Formula & System & Theory & Remark & Gibbs energy barrier at 25 °C (largest rise from the reactants or any minimum reached first) [kJ/mol] & Log10 of the Eyring rate per bond in s⁻¹ (25 °C, 1 mol/L of etchant) \\
\hline
B–O bond cleavage in B(OH)2-OSi(OH)3 (a borosilicate glass cluster model) by HF in aqueous solution & 1 further explicit water, etchant at 1 mol/L, associative path & DLPNO-CCSD(T)/CBS//B3LYP-D4 plus ωB97M-V/SMD solvation & this method missed its lab check & 75.0 & -0.3 \\